First-principles data

LDA gives hexagonal VGa2 (P6_222, hexagonal) a density of states within about 0.2 eV of the Fermi level of 0.881 states/eV per atom.

r²SCAN predicts that tetragonal TiFe3Ga2 (P4/mmm, tetragonal) (remark: doubtful: it relaxed to a cell whose proportions differ from the given one's by over 8%) has a density of states within about 0.2 eV of the Fermi level of 0.663 states/eV per atom, a spin polarisation near the Fermi level of -37.47 % and a largest spin moment on one atom of 2.489 μB.

TM predicts that cubic Ru2FeAl (Fm-3m, cubic) (biaxial ε_∥ = +1.6%, (110) plane) (remark: not the ground state) has a density of states within about 0.2 eV of the Fermi level of 0.678 states/eV per atom, a mean Fermi velocity of 3.144 10⁵ m/s, a spin polarisation near the Fermi level of 72.23 % and a largest spin moment on one atom of 2.708 μB.

AM05 gives Ta2Au3 (I4/mmm) (+2% uniaxial strain along [100]) a density of states within about 0.2 eV of the Fermi level of 0.623 states/eV per atom.

r²SCAN-L gives monoclinic Ta2Re4Mo (C2/m, monoclinic) a density of states within about 0.2 eV of the Fermi level of 0.727 states/eV per atom.

GGA-PBEsol predicts that trigonal CoNiV2Sb4 (P-3m1, trigonal) (biaxial ε_∥ = +1.5%, (0001) plane) has a density of states within about 0.2 eV of the Fermi level of 0.810 states/eV per atom, an energy relative to the unstrained cell of 3.685 meV/atom and a mean in-plane stress, positive in tension of 2.156 GPa.

TM gives monoclinic Ge3SnC4 (Pm, monoclinic) a density of states within about 0.2 eV of the Fermi level of 0.245 states/eV per atom.

GGA-PBEsol gives tetragonal ScPt5Sb (P4/mmm, tetragonal) (P = 1.5 GPa) a density of states within about 0.2 eV of the Fermi level of 0.160 states/eV per atom.